r2SCAN+rVV10 gives a Se vacancy with added 2 H near the interface of amorphous Al2O3 on monolayer WSe2 (1.6 Å into the monolayer WSe2 from interface 1) (remark: one site in one model; shallow levels aren't counted; includes a wider rearrangement of the stack) a stable charge with the Fermi level at the VBM of monolayer WSe2 of 2 e and a stable charge with the Fermi level at the CBM of monolayer WSe2 of -2 e. HSE06+D3(BJ) predicts that an N monovacancy near the interface of h-BN-capped monolayer WSe₂ (1.9 Å into the h-BN from interface 1, at a site bonded to 3 B) (remark: one site in one model; shallow levels aren't counted; includes a wider rearrangement of the stack) has a stable charge with the Fermi level at the VBM of monolayer WSe2 of 1 e and a stable charge with the Fermi level at the CBM of monolayer WSe2 of 0.00 e.